Relaxed structures from a DFT study of SiH2CH3 adsorbed on Si-terminated tetragonal MoSi2(112) precovered with 1.8 C6H6 per nm²

They can include metastable forms and reference structures, such as a clean host or a free molecule. Learned potentials proposed many of the starting structures, and made any amorphous part.

A slab (C19H23Mo32Si81), relaxed in rev-vdW-DF2 with the first 64 atoms held:
155
Lattice="12.8556 0 0 -0.0108 12.8556 0 0 0 25" pbc="T T F"
Si 0.033 0.033 6
Si 6.461 0.033 6
Si 3.244 3.247 6
Si 9.672 3.247 6
Si 0.028 6.461 6
Si 6.456 6.461 6
Si 3.239 9.675 6
Si 9.667 9.675 6
Si 4.03 0.817 6.673
Si 10.458 0.817 6.673
Si 0.814 4.031 6.673
Si 7.242 4.031 6.673
Si 4.025 7.245 6.673
Si 10.453 7.245 6.673
Si 0.808 10.459 6.673
Si 7.236 10.459 6.673
Mo 1.63 1.631 7.321
Mo 8.058 1.631 7.321
Mo 4.841 4.845 7.321
Mo 11.269 4.845 7.321
Mo 1.624 8.059 7.321
Mo 8.052 8.059 7.321
Mo 4.836 11.273 7.321
Mo 11.263 11.273 7.321
Si 5.657 2.445 7.968
Si 12.085 2.445 7.968
Si 2.44 5.659 7.968
Si 8.868 5.659 7.968
Si 5.652 8.873 7.968
Si 12.079 8.873 7.968
Si 2.435 12.087 7.968
Si 8.863 12.087 7.968
Si 0.015 0.015 8.641
Si 6.443 0.015 8.641
Si 3.226 3.229 8.641
Si 9.654 3.229 8.641
Si 0.01 6.443 8.641
Si 6.438 6.443 8.641
Si 3.221 9.657 8.641
Si 9.649 9.657 8.641
Mo 4.042 0.829 9.289
Mo 10.47 0.829 9.289
Mo 0.826 4.043 9.289
Mo 7.253 4.043 9.289
Mo 4.037 7.257 9.289
Mo 10.465 7.257 9.289
Mo 0.82 10.471 9.289
Mo 7.248 10.471 9.289
Si 1.642 1.643 9.937
Si 8.069 1.643 9.937
Si 4.853 4.857 9.937
Si 11.281 4.857 9.937
Si 1.636 8.071 9.937
Si 8.064 8.071 9.937
Si 4.847 11.285 9.937
Si 11.275 11.285 9.937
Si 5.639 2.427 10.609
Si 12.066 2.427 10.609
Si 2.422 5.641 10.609
Si 8.85 5.641 10.609
Si 5.633 8.855 10.609
Si 12.061 8.855 10.609
Si 2.417 12.069 10.609
Si 8.845 12.069 10.609
Mo 0.016 0.027 11.232
Mo 6.446 0.018 11.23
Mo 6.438 6.445 11.23
Mo 3.223 3.228 11.253
Mo 9.659 3.225 11.27
Mo 0.009 6.441 11.253
Mo 3.216 9.649 11.262
Mo 9.646 9.652 11.261
Si 0.798 4.034 11.848
Si 4.025 0.817 11.873
Si 10.446 0.82 11.875
Si 7.241 4.02 11.876
Si 4.016 7.249 11.872
Si 10.451 7.241 11.888
Si 0.816 10.448 11.875
Si 7.242 10.449 11.877
Si 1.654 1.627 12.7
Si 8.072 1.64 12.741
Si 8.059 8.07 12.72
Si 4.85 11.282 12.75
Si 4.852 4.866 12.754
Si 11.255 4.856 12.767
Si 1.628 8.063 12.784
Si 11.283 11.285 12.758
Mo 5.629 2.407 13.129
Mo 8.822 5.637 13.133
Mo 5.624 8.842 13.135
Mo 12.055 8.857 13.132
Mo 2.406 12.058 13.134
Mo 8.829 12.054 13.135
Mo 12.053 2.402 13.169
Mo 2.41 5.621 13.156
Si 0.095 0.077 13.814
Si 6.521 0.088 13.811
Si 0.019 6.495 13.842
Si 6.506 6.525 13.818
Si 3.313 3.208 13.866
Si 9.666 3.262 13.875
Si 3.245 9.687 13.876
Si 9.67 9.699 13.875
Si 0.899 3.874 14.286
Si 4.134 0.578 14.481
Si 10.545 0.568 14.489
Si 6.994 4.129 14.479
Si 4.103 7.078 14.468
Si 10.362 7.278 14.473
Si 7.021 10.543 14.485
Si 0.614 10.552 14.487
C 4.574 0.231 16.438
C 10.989 0.206 16.435
C 6.569 4.549 16.426
C 4.518 6.678 16.413
C 0.254 11.018 16.433
C 6.653 10.995 16.437
C 6.009 0.536 16.637
C 12.415 0.545 16.638
C 5.121 4.272 16.635
H 11.443 4.525 16.56
C 4.185 5.245 16.633
C 5.956 6.953 16.642
C 6.959 12.43 16.636
C 0.531 12.461 16.628
C 6.896 5.973 16.655
C 5.217 10.697 16.683
C 11.683 10.687 16.684
C 10.707 11.618 16.681
C 4.263 11.65 16.685
H 1.568 12.782 16.743
H 6.306 1.58 16.755
H 12.68 1.6 16.754
H 4.813 3.236 16.791
H 3.133 4.987 16.782
H 7.94 6.247 16.814
Si 10.732 6.899 16.782
H 6.274 7.988 16.784
H 8.003 12.726 16.753
H 9.708 4.615 16.926
H 11.433 9.642 16.871
H 4.929 9.658 16.857
H 9.675 11.309 16.86
H 3.224 11.364 16.859
H 3.91 0.909 17
H 10.312 0.873 16.996
H 7.22 3.867 17
H 3.855 7.356 16.977
H 7.331 10.331 17.001
H 0.943 10.367 17
C 10.689 5.053 17.166
H 12.077 7.439 17.177
H 9.711 7.619 17.623
H 10.904 4.872 18.23

A slab (C19H23Mo32Si81), relaxed in rev-vdW-DF2 with the first 64 atoms held:
155
Lattice="12.8556 0 0 -0.0108 12.8556 0 0 0 25" pbc="T T F"
Si 0.033 0.033 6
Si 6.461 0.033 6
Si 3.244 3.247 6
Si 9.672 3.247 6
Si 0.028 6.461 6
Si 6.456 6.461 6
Si 3.239 9.675 6
Si 9.667 9.675 6
Si 4.03 0.817 6.673
Si 10.458 0.817 6.673
Si 0.814 4.031 6.673
Si 7.242 4.031 6.673
Si 4.025 7.245 6.673
Si 10.453 7.245 6.673
Si 0.808 10.459 6.673
Si 7.236 10.459 6.673
Mo 1.63 1.631 7.321
Mo 8.058 1.631 7.321
Mo 4.841 4.845 7.321
Mo 11.269 4.845 7.321
Mo 1.624 8.059 7.321
Mo 8.052 8.059 7.321
Mo 4.836 11.273 7.321
Mo 11.263 11.273 7.321
Si 5.657 2.445 7.968
Si 12.085 2.445 7.968
Si 2.44 5.659 7.968
Si 8.868 5.659 7.968
Si 5.652 8.873 7.968
Si 12.079 8.873 7.968
Si 2.435 12.087 7.968
Si 8.863 12.087 7.968
Si 0.015 0.015 8.641
Si 6.443 0.015 8.641
Si 3.226 3.229 8.641
Si 9.654 3.229 8.641
Si 0.01 6.443 8.641
Si 6.438 6.443 8.641
Si 3.221 9.657 8.641
Si 9.649 9.657 8.641
Mo 4.042 0.829 9.289
Mo 10.47 0.829 9.289
Mo 0.826 4.043 9.289
Mo 7.253 4.043 9.289
Mo 4.037 7.257 9.289
Mo 10.465 7.257 9.289
Mo 0.82 10.471 9.289
Mo 7.248 10.471 9.289
Si 1.642 1.643 9.937
Si 8.069 1.643 9.937
Si 4.853 4.857 9.937
Si 11.281 4.857 9.937
Si 1.636 8.071 9.937
Si 8.064 8.071 9.937
Si 4.847 11.285 9.937
Si 11.275 11.285 9.937
Si 5.639 2.427 10.609
Si 12.066 2.427 10.609
Si 2.422 5.641 10.609
Si 8.85 5.641 10.609
Si 5.633 8.855 10.609
Si 12.061 8.855 10.609
Si 2.417 12.069 10.609
Si 8.845 12.069 10.609
Mo 0.015 0.027 11.232
Mo 6.447 0.017 11.23
Mo 0.01 6.441 11.249
Mo 6.438 6.445 11.23
Mo 3.223 3.227 11.253
Mo 9.658 3.224 11.271
Mo 3.217 9.649 11.262
Mo 9.647 9.651 11.261
Si 0.799 4.033 11.849
Si 4.025 0.817 11.873
Si 10.446 0.82 11.874
Si 7.241 4.02 11.875
Si 4.016 7.249 11.873
Si 10.45 7.243 11.885
Si 0.817 10.447 11.876
Si 7.243 10.448 11.877
Si 1.654 1.627 12.702
Si 8.073 1.641 12.743
Si 8.061 8.07 12.727
Si 4.853 4.865 12.754
Si 11.254 4.854 12.763
Si 1.63 8.064 12.782
Si 4.851 11.281 12.75
Si 11.283 11.284 12.758
Mo 5.629 2.407 13.13
Mo 8.824 5.637 13.132
Mo 5.624 8.841 13.135
Mo 12.056 8.855 13.133
Mo 2.406 12.057 13.134
Mo 8.83 12.053 13.136
Mo 12.052 2.404 13.171
Mo 2.41 5.621 13.156
Si 0.094 0.077 13.814
Si 6.523 0.086 13.812
Si 0.023 6.489 13.829
Si 6.508 6.522 13.818
Si 3.313 3.208 13.867
Si 9.666 3.263 13.88
Si 3.247 9.687 13.876
Si 9.674 9.692 13.875
Si 0.897 3.876 14.289
Si 4.136 0.575 14.48
Si 10.545 0.569 14.487
Si 7.005 4.122 14.479
Si 4.108 7.075 14.47
Si 10.405 7.236 14.472
Si 7.028 10.538 14.483
Si 0.613 10.552 14.487
C 4.575 0.222 16.437
C 10.99 0.213 16.434
C 6.58 4.543 16.424
C 4.533 6.676 16.414
C 0.254 11.024 16.436
C 6.657 10.99 16.435
C 6.009 0.529 16.637
C 12.416 0.553 16.633
C 5.132 4.269 16.636
C 4.198 5.244 16.636
C 6.911 5.967 16.649
C 5.973 6.949 16.637
C 6.96 12.425 16.636
C 0.531 12.468 16.625
H 12.682 1.607 16.745
C 5.221 10.689 16.679
C 11.682 10.695 16.689
C 4.266 11.641 16.681
C 10.707 11.627 16.683
H 1.57 12.787 16.737
H 6.305 1.574 16.757
H 4.822 3.234 16.793
H 3.146 4.987 16.787
H 7.959 6.229 16.806
Si 10.731 6.894 16.794
H 6.293 7.984 16.776
H 4.934 9.649 16.85
H 8.004 12.723 16.753
H 0.167 7.922 16.887
H 11.42 9.653 16.875
H 9.676 11.318 16.862
H 3.226 11.353 16.852
H 3.909 0.899 17
H 10.314 0.883 16.992
H 7.235 3.863 16.995
H 0.242 6.152 16.997
H 3.874 7.356 16.982
H 7.335 10.326 17
H 0.945 10.379 17.007
H 10.24 5.518 17.14
C 12.538 7.039 17.331
H 9.882 7.858 17.579
H 12.617 7.106 18.427
